DFT results

| Compound | Space group | System | Theory | Remark | Result |
|---|---|---|---|---|---|
| I6 K1 La1 Na2 | R3, no. 146 | - | optPBE-vdW | doubtful | m$_{h}$* (harmonic average over directions) 1.608 m_e |
| CsRbCa2H6 | Fm-3m | - | HSEsol | - | m$_{h}$* (harmonic average over directions) 1.001 m_e; VRH shear modulus G 21.25 GPa; Hill Young's modulus E$_{H}$ 50.19 GPa; RbCaH$_{3}$–CsCaH$_{3}$ mixing energy (Pm-3m endmembers as reference) 0.816 meV atom⁻¹; Voigt-Reuss-Hill Poisson ratio ν$_{VRH}$ 0.181; speed of sound (longitudinal, polycrystalline) 4.457 km/s |
| Al5 As4 In1 P2 | P1, no. 1 | - | r2SCAN | - | m$_{h}$* (harmonic average over directions) 0.296 m_e |
| Lu4Zr3TiO14 | R-3m | - | OFR2 | doubtful | m$_{h}$* (harmonic average over directions) 1.288 m_e |
| ordered In$_{0.5}$Ga$_{0.5}$S | P6$_{3}$mc, no. 186 | - | vdW-DF-cx | - | m$_{h}$* (harmonic average over directions) 0.341 m_e |
| Bi1 La1 O6 Pb1 Sn1 | R3, no. 146 | - | vdW-DF | - | m$_{h}$* (harmonic average over directions) 2.103 m_e |
| K4InCl5 | I4/m | - | r2SCAN | - | m$_{h}$* (harmonic average over directions) 0.876 m_e |
| Sb1 Se3 Si1 | R-3, no. 148 | 2D form, 2L | r2SCAN+D3(BJ)-ATM+SOC | - | m$_{h}$* (harmonic average over directions) 0.856 m_e |
| Bi1 Sb1 Se1 Te2 | P2/m, no. 10 | - | r2SCAN+D3(BJ) | - | m$_{h}$* (harmonic average over directions) 0.134 m_e; Sb$_{2}$SeTe$_{2}$–Bi$_{2}$SeTe$_{2}$ mixing energy (R-3m endmembers as reference) 2.429 meV atom⁻¹ |
| ordered Ba$_{0.2}$Sr$_{0.8}$O | C2/m, no. 12 | - | r2SCAN | doubtful | m$_{h}$* (harmonic average over directions) 1.512 m_e |
| Na1 P1 Rb2 | P6$_{3}$/mmc, no. 194 | - | r2SCAN | doubtful | m$_{h}$* (harmonic average over directions) 1.163 m_e |
| half-Heusler HfRhAs | F-43m, no. 216 | - | PBEsol | - | m$_{h}$* (harmonic average over directions) 0.251 m_e; VRH shear modulus G 60.34 GPa; Hill Young's modulus E$_{H}$ 161.5 GPa; elastic constant C$_{11}$ 227.0 GPa; elastic constant C$_{12}$ 136.8 GPa |